Computed values

C6H3FeN2O5 [C2/c]; r2SCAN with spin–orbit coupling; MAE/V 0.022 MJ/m³; magneto-crystalline anisotropy energy E_MCA 0.023 meV per magnetic atom
PbSnTe2 [R3m], In_Sn; DD-RSH-CAM; transition level (1-/1+) above Ev 0.23 eV; transition level (1-/1+) below Ec 0.20 eV
rhombohedral BTO [R3m], Co_Ti, in the growth that favours it most; r2SCAN with HSE06 band edges; midgap formation energy 0.58 eV
Mg2Ag3Au2 [C2/m], 197Au Mössbauer spectrum; r²SCAN; Au Mössbauer ΔEQ 0.65 mm/s; main component Vzz of the EFG tensor at Au 5.74 ×10²¹ V/m²; asymmetry parameter η of the Au EFG tensor 0.61
Ba3SrMo4O16 [P1], electrons; r2SCAN with spin–orbit coupling; largest ratio of power factor to scattering time at 600 K 8.3 ×10¹⁰ W/(m K² s); largest ratio of power factor to scattering time at 900 K 9.8 ×10¹⁰ W/(m K² s)
La3Au2Ge2 [C2/m]; r²SCAN; main component Vzz of the EFG tensor at Au 35.7 ×10²¹ V/m²; asymmetry parameter η of the Au EFG tensor 0.36; absolute value of the nuclear quadrupole coupling constant of gold 473 MHz; Au NQR frequency ν_NQR (highest line) 241 MHz
Pd2Cu3Au [P4/mmm], Mössbauer signal from 197Au nuclei; r²SCAN; Au Mössbauer ΔEQ -0.87 mm/s; main component Vzz of the EFG tensor at Au -8.23 ×10²¹ V/m²; asymmetry parameter η of the Au EFG tensor 0.00
CrMnCo2 [P4/mmm]; r²SCAN; shear modulus 64.9 GPa; Young's modulus of elasticity 169 GPa; Poisson's ratio 0.30; universal elastic anisotropy index 7.1; bulk modulus divided by modulus of rigidity 2.18
InNpI4 [C2/c]; r2SCAN+rVV10; energy above the hull (EAH) 65 meV per atom
CoPdPt [Cmcm]; r2SCAN with spin–orbit coupling; Co orbital moment for magnetization along the c axis 0.039 μB; Pd orbital moment for magnetization along the c axis 0.024 μB; Pt orbital moment for magnetization along the c axis 0.117 μB; orbital magnetic moment of cobalt with spins along the b axis 0.055 μB; orbital magnetic moment of palladium with spins along the b axis 0.021 μB; orbital magnetic moment of platinum with spins along the b axis 0.101 μB
AIS [R-3m]; GW (G0W0 from r2SCAN); computed E_gap 0.93 eV [lab value: AgInS2 (tetragonal chalcopyrite-type): band gap = 1.87 eV]
PaRuPt2 [P4/mmm]; r²SCAN; main component Vzz of the EFG tensor at Pt -13.7 ×10²¹ V/m²; asymmetry parameter η of the Pt EFG tensor 0.25
Mg2Pd5Au [I4/mmm]; r²SCAN; absolute value of the nuclear quadrupole coupling constant of gold 184 MHz; Au NQR frequency ν_NQR (highest line) 92.2 MHz
zinc(II) oxide [P6_3mc]; r²SCAN; h⁺ polaron eff. mass 3.5 mₑ
KAuPaTe3 [Cmcm]; r2SCAN+rVV10; main component Vzz of the EFG tensor at Au -5.12 ×10²¹ V/m²; asymmetry parameter η of the Au EFG tensor 0.06; absolute value of the nuclear quadrupole coupling constant of gold 67.7 MHz; Au NQR frequency ν_NQR (highest line) 33.9 MHz
ZrCoPt2 [I4/mmm]; r2SCAN with spin–orbit coupling; MAE/V 1.41 MJ/m³; magneto-crystalline anisotropy energy E_MCA 0.55 meV per magnetic atom; anisotropy field 11 T; hardness parameter κ 4.06; theoretical (BH)_max 21 kJ/m³
Rb2GdScS4 [P-3m1]; r2SCAN with spin–orbit coupling; MAE/V 0.0058 MJ/m³; magneto-crystalline anisotropy energy E_MCA 0.0075 meV per magnetic atom
AgAuV2S4 [P-3m1]; r²SCAN; main component Vzz of the EFG tensor at Au -39.3 ×10²¹ V/m²; asymmetry parameter η of the Au EFG tensor 0.01; absolute value of the nuclear quadrupole coupling constant of gold 520 MHz; Au NQR frequency ν_NQR (highest line) 260 MHz
PtBi3 [Im-3]; r2SCAN+rVV10; main component Vzz of the EFG tensor at Pt -0.41 ×10²¹ V/m²; asymmetry parameter η of the Pt EFG tensor 0.00
C8H5N4NaO4 [P-1]; r2SCAN with spin–orbit coupling (remark: The holes are so heavy that they may hop rather than move in bands, which the calculation assumes); smallest eigenvalue of the σ/τ tensor at zero doping and 900 K 2.2e-06 ×10¹⁸ per Ω m s
Ti2NbCo3 [Imma]; r2SCAN with spin–orbit coupling; MAE/V 0.0056 MJ/m³
Ti3CrCo2 [P4/mmm]; r2SCAN with spin–orbit coupling; Cr orbital moment for magnetization along the c axis -0.011 μB; chromium orbital moment m_orb for S ∥ a -0.008 μB
Mn2GaAl [Pmmm]; r2SCAN with spin–orbit coupling; manganese orbital moment m_orb for S ∥ a 0.011 μB; Mn orbital moment for magnetization along the c axis 0.011 μB
Sc4Pt2Zn5 [P2/m]; r²SCAN; main component Vzz of the EFG tensor at Pt 32.1 ×10²¹ V/m²; asymmetry parameter η of the Pt EFG tensor 0.28